DFT results

* Sr$_3$Pt$_2$Sn$_7$ in Cmmm, no. 65: r²SCAN unscreened plasma energy of free electrons 4.29 eV, least unscreened plasma energy over polarisations 2.79 eV, lowest plasmon 12.29 eV, plasmonic quality −ε1/ε2 at 633 nm 0.36, sunlight absorbed by an opaque piece 39 %, daylight through a 10 nm film 29 %
* ordered Mg$_{0.5}$Zn$_{0.5}$Pt$_3$ in P4/mmm, no. 123: r²SCAN nearest neighbours (Pt–Pt) 2.75 Å, nearest neighbours (Pt–Zn) 2.75 Å, nearest neighbours (Mg–Pt) 2.76 Å
* NaCaPuBr$_6$ in P$\bar{3}$1c, no. 163: r2SCAN+rVV10 electron density of states mass 19 m_e, effective density of conduction states at 300 K 2.2e+21 per cm³, distance to the next conduction band of its spin 0.00 eV, distance to the conduction bottom of the other spin 1.67 eV, hole density of states mass 24 m_e, effective density of valence states at 300 K 2.9e+21 per cm³
* Bi$_5$CoFe$_4$O$_{15}$ in P1, no. 1: r2SCAN+U elastic constant (C45) -1.9 GPa, elastic constant (C46) -3.6 GPa, elastic constant (C56) -24.0 GPa
* NaLi4Cl5 in C2/m: r²SCAN nearest neighbours (Li–Cl) 2.52 Å, nearest neighbours (Na–Cl) 2.70 Å
* La$_4$GeAs$_2$S in P2/m, no. 10: r2SCAN+rVV10 (remark: metallic, and in good metals electrons carry most of the heat) bulk over shear modulus 1.68, longitudinal sound speed 4.63 km/s, transverse sound speed 2.67 km/s, mean sound speed 2.97 km/s, Debye temperature 288 K, minimum lattice thermal conductivity 0.59 W/(m K)
* Sc$_2$Rh$_5$InB$_2$ in P4/mbm, no. 127: r²SCAN states at the Fermi level per eV per atom of its element (Sc 3d) 0.28, states at the Fermi level per eV per atom of its element (Rh 4d) 0.23, states at the Fermi level per eV per atom of its element (In 5s) 0.011, states at the Fermi level per eV per atom of its element (In 5p) 0.16, states at the Fermi level per eV per atom of its element (B 2p) 0.14
* Rb$_2$PdCrS$_4$ in Fddd, no. 70: r2SCAN+rVV10 shifted to the HSE06 gap computed onset above band gap 0.24 eV, onset of direct absorption at 10 per μm 1.93 eV, direct absorption at 589 nm 10 per μm, efficiency of an ideal solar cell 0.5 μm thick by direct absorption 26.6 %